Simulation summary

radium lanthanum bismuth oxide Ra2LaBiO6 in C2/m, #12 by HSE06 hybrid DFT → ΔHf -2.33 eV per atom